Simulation summary

orthorhombic Pt3Au2In8 [Cmmm, No. 65]; DFT (r2SCAN); unscreened plasma frequency 5.65 eV; rms Fermi velocity ⟨v_F²⟩^(1/2) 8.98 ×10⁵ m/s; ρλ 14.7 ×10⁻¹⁶ Ω m²; plasma frequency along the direction where it is lowest 5.26 eV; maximum Drude plasma frequency 6.25 eV; product of bulk resistivity and mean free path (ρ0λ) along the optimal axis 12.4 ×10⁻¹⁶ Ω m²
orthorhombic Rh6CuAl5 [Cmmm, No. 65]; DFT (r2SCAN); unscreened plasma frequency 4.31 eV; rms Fermi velocity ⟨v_F²⟩^(1/2) 6.19 ×10⁵ m/s; ρλ 18.0 ×10⁻¹⁶ Ω m²; plasma frequency along the direction where it is lowest 4.02 eV; maximum Drude plasma frequency 4.49 eV; product of bulk resistivity and mean free path (ρ0λ) along the optimal axis 16.9 ×10⁻¹⁶ Ω m²
monoclinic Ni8PtAs2 [Cm, No. 8]; DFT (r2SCAN); unscreened plasma frequency 2.50 eV; rms Fermi velocity ⟨v_F²⟩^(1/2) 1.89 ×10⁵ m/s; ρλ 16.0 ×10⁻¹⁶ Ω m²; plasma frequency along the direction where it is lowest 1.97 eV; maximum Drude plasma frequency 3.18 eV; product of bulk resistivity and mean free path (ρ0λ) along the optimal axis 10.3 ×10⁻¹⁶ Ω m²
monoclinic Rh3CuB2 [C2/m, No. 12]; DFT (r2SCAN); unscreened plasma frequency 4.40 eV; rms Fermi velocity ⟨v_F²⟩^(1/2) 4.29 ×10⁵ m/s; ρλ 11.5 ×10⁻¹⁶ Ω m²; plasma frequency along the direction where it is lowest 3.06 eV; maximum Drude plasma frequency 5.70 eV; product of bulk resistivity and mean free path (ρ0λ) along the optimal axis 6.69 ×10⁻¹⁶ Ω m²
ZrCl [R-3m]; r²SCAN+rVV10; unscreened plasma frequency 1.10 eV; rms Fermi velocity ⟨v_F²⟩^(1/2) 1.98 ×10⁵ m/s; ρλ 92.2 ×10⁻¹⁶ Ω m²; plasma frequency along the direction where it is lowest 0.19 eV; maximum Drude plasma frequency 1.34 eV; product of bulk resistivity and mean free path (ρ0λ) along the optimal axis 62.9 ×10⁻¹⁶ Ω m²
LaZn2Al5 [Immm]; DFT (r2SCAN); unscreened plasma frequency 5.45 eV; rms Fermi velocity ⟨v_F²⟩^(1/2) 6.79 ×10⁵ m/s; ρλ 12.0 ×10⁻¹⁶ Ω m²; plasma frequency along the direction where it is lowest 5.09 eV; maximum Drude plasma frequency 5.76 eV; product of bulk resistivity and mean free path (ρ0λ) along the optimal axis 10.5 ×10⁻¹⁶ Ω m²
cubic Y4Ga12Ge [Im-3m, No. 229]; DFT (r2SCAN); unscreened plasma frequency 4.34 eV; rms Fermi velocity ⟨v_F²⟩^(1/2) 4.97 ×10⁵ m/s; ρλ 15.2 ×10⁻¹⁶ Ω m²
monoclinic Ag7Te5 [C2/m, No. 12]; r²SCAN+rVV10; unscreened plasma frequency 2.83 eV; rms Fermi velocity ⟨v_F²⟩^(1/2) 4.22 ×10⁵ m/s; ρλ 29.6 ×10⁻¹⁶ Ω m²; plasma frequency along the direction where it is lowest 1.77 eV; maximum Drude plasma frequency 3.93 eV; product of bulk resistivity and mean free path (ρ0λ) along the optimal axis 17.7 ×10⁻¹⁶ Ω m²
Sr2Ca3Mg4 [P-3m1]; DFT (r2SCAN); unscreened plasma frequency 4.01 eV; rms Fermi velocity ⟨v_F²⟩^(1/2) 4.96 ×10⁵ m/s; ρλ 16.1 ×10⁻¹⁶ Ω m²; plasma frequency along the direction where it is lowest 3.90 eV; maximum Drude plasma frequency 4.23 eV; product of bulk resistivity and mean free path (ρ0λ) along the optimal axis 14.9 ×10⁻¹⁶ Ω m²
monoclinic LaRhZn3 [P2_1/m, No. 11]; DFT (r2SCAN); unscreened plasma frequency 3.86 eV; rms Fermi velocity ⟨v_F²⟩^(1/2) 4.73 ×10⁵ m/s; ρλ 16.6 ×10⁻¹⁶ Ω m²; plasma frequency along the direction where it is lowest 3.05 eV; maximum Drude plasma frequency 4.86 eV; product of bulk resistivity and mean free path (ρ0λ) along the optimal axis 11.2 ×10⁻¹⁶ Ω m²
monoclinic Sc3Cu2In4 [C2/m, No. 12]; DFT (r2SCAN); unscreened plasma frequency 4.21 eV; rms Fermi velocity ⟨v_F²⟩^(1/2) 5.12 ×10⁵ m/s; ρλ 15.2 ×10⁻¹⁶ Ω m²; plasma frequency along the direction where it is lowest 3.66 eV; maximum Drude plasma frequency 5.11 eV; product of bulk resistivity and mean free path (ρ0λ) along the optimal axis 11.7 ×10⁻¹⁶ Ω m²
Ta5Ga3 [I4/mcm]; DFT (r2SCAN); unscreened plasma frequency 2.68 eV; rms Fermi velocity ⟨v_F²⟩^(1/2) 2.88 ×10⁵ m/s; ρλ 22.3 ×10⁻¹⁶ Ω m²; plasma frequency along the direction where it is lowest 1.96 eV; maximum Drude plasma frequency 3.73 eV; product of bulk resistivity and mean free path (ρ0λ) along the optimal axis 13.5 ×10⁻¹⁶ Ω m²